r²SCAN run on trigonal Pd7Cu2 in P-31m finished: Pd-4d N(EF) per eV per Pd atom = 1.40, Cu-3d N(EF) per eV per Cu atom = 0.40
r²SCAN run on orthorhombic Ba3Sn9Bi2 in Immm finished: Ba-5d N(EF) per eV per Ba atom = 0.30, Sn-5s N(EF) per eV per Sn atom = 0.082, Sn-5p N(EF) per eV per Sn atom = 0.37, Bi-6s N(EF) per eV per Bi atom = 0.027, Bi-6p N(EF) per eV per Bi atom = 0.39